First-principles data

Formula & System & Method & Remark & Thermodynamic charge-state transition energy (+2/0) from the valence band top of GaN [eV] \\
\hline
nitrogen vacancy with an added hydrogen atom near the interface of Si3N4 deposited on the polar faces of GaN & N-face (000-1) GaN/a-Si3N4 interface 2, 1.4 Å into the Si3N4 & HISS & one site in one model; the passivant doesn't stay bonded at the defect; its depth differs with its charge; the same calculation in HSE06 missed its lab check & 3.12 \\